Calculated properties

Crystal	Symmetry	Functional	Remark	Excess enthalpy over a mechanical mixture of P3m1 AlGa3Te3Se and P3m1 AlGa3S3Se [meV atom⁻¹]
monoclinic Al2Ga6TeS5Se2	Cm	rev-vdW-DF2	-	14.74
monoclinic AlGa3Te2SSe	Cm	DFT (LDA)	doubtful: it includes the strain energy of another functional's geometry	20.96